DFT results

Within r2SCAN, Li2PuO4 (space group Pnma) is found to have a formation enthalpy of -2.5 eV atom⁻¹.
Within r2SCAN, CoPdSn₄ (space group P4/mmm) is found to have a Sn 5p orbital occupancy per atom of 2.6 and a centre of gravity of the occupied Sn 5p states with respect to the Fermi energy of -3.78 eV.